Computed values

| compound | symmetry | system | theory | result |
|---|---|---|---|---|
| Bi$_2$O$_2$Se | I4/mmm, No. 139 | (100) in-plane biaxial strain of +3%, no out-of-plane cell relaxation | HISS | calculated direct band gap 2.088 eV; strain-induced change in total energy 19.67 meV/atom; ⟨σ$_∥$⟩ (tension positive) 5.415 GPa |
| Sr$_4$CaTe$_5$ | I4/mmm, No. 139 | - | HSE06 hybrid DFT | calculated direct band gap 2.515 eV |